Crystal & Space group & Case & Theory & Remark & Result \\
\hline
CsGaF$_4$ & I$\bar{4}$m2 & - & DFT-PBEsol & - & effective mass of electrons 0.59 mₑ \\
LiLa$_2$FeO$_6$ & R$\bar{3}$ & - & CHGNet 0.3.0 (machine-learned potential) & - & atomic volume 11.8 A^3/atom \\
Cd$_3$Hg$_2$S$_2$Te$_3$ & Cm & under biaxial strain of +3% in the (001) plane & DFT (LDA) & - & atomic volume 29.6 A^3/atom \\
YLuAl2O6 & P-3m1 & - & MACE-MPA-0 (machine-learned potential) & without LO-TO splitting & highest Γ-point phonon frequency 824 1/cm \\
TaSbO$_5$ & Pmmm & - & mBJ & - & calculated smallest valence-to-conduction band gap at the same k-point 2.324 eV \\
Cd$_3$Hg$_2$Te$_5$ & R3m & - & MACE-MPA-0 (machine-learned potential) & without LO-TO splitting & highest Γ-point phonon frequency 146 1/cm \\
GaAlNP & P3m1 & -2.4% uniaxial strain along [11-20] & PET-OMat-S (machine-learned potential) & - & atomic volume 15.7 A^3/atom \\
Cd$_3$ZnSeTe$_3$ & R3m & - & Stillinger-Weber (force field) & - & softest optical mode frequency at q = 0 (negative if unstable) 38.15 1/cm \\
CaTl2Sn & P4/mmm & - & PET-OMAD-S (machine-learned potential) & - & G$_{Hill}$ 15.96 GPa; E$_{VRH}$ 42.37 GPa; C$_{11}$ 57.11 GPa; C$_{12}$ 38.18 GPa; C$_{13}$ 30.64 GPa; C$_{33}$ 55.13 GPa \\
InAl$_2$As$_3$ & P3m1 & uniaxial ε_[0001] = +2.4%, ε$_⊥$ = 0 & DFT-PBEsol & - & E$_{strain}$ 5.468 meV atom⁻¹; σ (uniaxial, tension positive) 2.948 GPa \\
K$_2$PdC$_2$ & P$\bar{3}$m1 & ε_[0001] = +1.2%, uniaxial & PET-MAD-S 1.6 (machine-learned potential) & - & atomic volume 23.9 A^3/atom \\
ZrS3 & P21/m & +1% biaxial strain in the (001) plane & rVV10 & - & E$_{strain}$ 1.788 meV atom⁻¹; half-trace of the in-plane stress tensor (compression negative) 1.315 GPa \\